First-principles data

According to GGA-PBEsol, the (110) surface of BaVS3 (Cmc21) (23.0 Å film) has a surface energy of 0.3 J/m2. According to r²SCAN, a (010)-oriented surface of ScCuGa$_{2}$ (Cmcm) (9.6 Å thick) has a surface energy of 1.2 J/m2. According to r²SCAN, the (001) surface of ScZrZn3 (Cmcm) (8.5 Å film) has a surface energy of 1.7 J/m2. According to GGA-PBEsol, a (001)-oriented surface of Hf$_{2}$CrN$_{3}$ (Immm) (13.8 Å thick) has a surface energy of 2.9 J/m2. At the HSE level, a (001)-oriented surface of Ti$_{4}$Pd (I4/mmm) (8.5 Å thick) (remark: doubtful: it includes the strain energy of another functional's geometry) shows a surface energy of 1.6 J/m2. At the MS-PBEl level, a (110)-oriented surface of BaYAg$_{2}$ (P4/mmm) (10.6 Å thick) (remark: doubtful: it includes the strain energy of another functional's geometry) shows a surface energy of 0.6 J/m2. According to GGA-PBEsol, a (010)-oriented surface of Ti$_{2}$Te$_{3}$ (C2/m) (7.5 Å thick) has a surface energy of 0.9 J/m2. According to r2SCAN+SOC, a (001)-oriented surface of TlZnCl$_{3}$ (C2/m) (14.6 Å thick) (remark: doubtful: it includes the strain energy of another functional's geometry) has a surface energy of 0.1 J/m2. According to PBEsol+SOC, a (110)-oriented surface of fcc Zr (4.7 Å thick) has a surface energy of 1.8 J/m2. Experimentally, Zr (α (hcp), P63/mmc) has a mean surface energy of 1.9 J/m². According to HISS, a (010)-oriented surface of double perovskite La$_{2}$CoPtO$_{6}$ (5.8 Å thick) (remark: doubtful: it includes the strain energy of another functional's geometry) has a surface energy of 1.5 J/m2. According to EAM (force field), a (11$\bar{2}$0)-oriented surface of 2H-Au (8.6 Å thick) has a surface energy of 1.0 J/m2. Experimentally, Au (Fm-3m) has a mean surface energy of 1.35 J/m² (solid-vapor interface). At the HSE level, a (001)-oriented surface of Cs$_{2}$TlVSe$_{4}$ (I$\bar{4}$2m) (11.5 Å thick) shows a surface energy of 0.1 J/m2.